Crystal  System  Functional  Nearest-neighbour H–La distance, charge state +1 [Å]  H dopant offset from the lattice site at q = +1 [Å]
cubic La2O3  O-site H  r2SCAN meta-GGA  2.50  0.06